First-principles data

1. gaseous MnH, name: manganese monohydride: ωB97M-V//ωB97X-D3(BJ) Mn 4s share of the extra electron's orbital in the relaxed anion 61 %, Mn 3d share of the extra electron's orbital in the relaxed anion 13 %, H 1s share of the extra electron's orbital in the relaxed anion 13 %, share of the extra electron's orbital in the relaxed anion that lies outside the free atoms' occupied shells 13 %, root-mean-square radius of the extra electron's orbital in the relaxed anion 2.3 Å